* Al2O3 film on the Al0.25Ga0.75N(0001) substrate, Al atom (bonded to 4 O at 1.77 to 1.88 Å; 2.0 Å from the defect's centre; 2.8 Å into the amorphous Al2O3 from the interface at the Ga face (0001) of Al0.25Ga0.75N) at an O vacancy (charge +1; spin moment 1 μB; 3.0 Å into the amorphous Al2O3 from the interface at the Ga face (0001) of Al0.25Ga0.75N) in a stack: r2SCAN ΔSCF on HSE06 geometries (remark: atoms' shifts narrowly missed their lab check; one small model of the interface; the glass has partly ordered; the mean of any spin-split line; the frozen core made Al's shifts 12% off in test molecules; includes this model's interface dipole) Al 2p core-level shift (CLS) from the mean binding energy inside the Al0.25Ga0.75N in the absence of the defect 0.74 eV
* zinc-blende aluminium arsenide [F-43m, cubic], Sc atom occupying an Al lattice site, charge 0, atom: Al with 4 As at 2.45 to 2.46 Å, 4.1 Å from the defect: HSE06 ΔSCF on r2SCAN geometries (remark: such values missed their lab check, which had only other elements; one k-point can split like atoms by about 0.3 eV) Al 2p core-level shift relative to the perfect crystal 0.01 eV
* amorphous Al2O3 film on amorphous InGaZn4O7, Al atom (bonded to 4 O at 1.74 to 1.89 Å; 2.6 Å from the defect's centre; 2.2 Å into the amorphous Al2O3 from the interface) at interstitial O (charge 0; 1.4 Å into the amorphous Al2O3 from the interface) in a stack: HSE06 ΔSCF (remark: atoms' shifts narrowly missed their lab check; one small model of the interface; includes a wider rearrangement of the stack; atoms move off their sites; the frozen core made Al's shifts 12% off in test molecules) Al 2p binding energy shift with respect to the same atom without the defect -0.02 eV
* Al0.25Ga0.75N/Si3N4 heterostructure formed on the polar surfaces of Al0.25Ga0.75N, Al atom (bonded to 3 N at 1.80 to 2.06 Å and 1 Si at 2.55 Å; 2.7 Å from the defect's centre; 0.6 Å into the Al0.25Ga0.75N from the interface at the N face (000-1) of Al0.25Ga0.75N) at an N vacancy (charge -1; 3.3 Å into the Al0.25Ga0.75N from the interface at the N face (000-1) of Al0.25Ga0.75N) in a stack: PBEsol ΔSCF on HSE06 geometries (remark: atoms' shifts narrowly missed their lab check; one small model of the interface; the frozen core made Al's shifts 12% off in test molecules) Al 2p binding energy shift with respect to the same atom without the defect -0.90 eV, initial-state component of the Al 2p CLS vs. the same atom in the defect-free cell -0.69 eV, final-state term of ΔE_B(Al 2p) relative to the same atom in the defect-free model -0.21 eV